Simulation summary

compound	symmetry	case	functional	result
Hg1 Te2 Zn1	R3m	-	r²SCAN+rVV10	computed min. direct gap 0.401 eV
C1 N4 Nb2 Ti3	Cm	-	r²SCAN+SOC	DOS within ~0.4 eV of EF 0.381 states/eV per atom
CoCuSi4	R-3m	-	PBEsol	atomic volume 13 Å3/atom
GST124 (GeSb2Te4)	R3m	Sn dopant on a Sb site (SnSb) (site 2 of 2), 1 of 8 replaced	r²SCAN+rVV10	a-axis length 4.234 Å; lattice parameter c 41.84 Å; mean dopant–neighbour distance over the 6 closest atoms 3.091 Å; relative change in volume per atom -1.032 %
Al1 Cd1 Ga1 Se4	C2	-	r2SCAN	average nearest-neighbor distance around Al (CN = 4) 2.400 Å
Co1 Pt1 Si4	R-3m	-	MACE-MPA-0 (machine-learned potential)	elastic stiffness c44 44.00 GPa
Hf1 S4 Zr1	C2/m	isolated sheet, 1-layer slab	LDA	electron affinity χ 5.5 eV
Si1 Sn7	P-43m	neutral vacancy on the Sn sublattice (VSn) (next to 1 Si and 3 Sn), 32-site supercell, μ_Sn at the Sn-rich limit	PBE	energy of formation 1.4 eV